We ran rigid-ion Morse (force field) on BaSr2Sn3O9 in P4/mmm (biaxial ε_∥ = -1.6%, (001) plane) and found that its strain energy per atom is 7.216 meV per atom and its mean in-plane stress σ_∥ (positive = tensile) is -5.472 GPa.
We ran DFT (PBE) on Co3Tl4In3 in Im-3m and found that its enthalpy of formation is 0.23 eV/atom.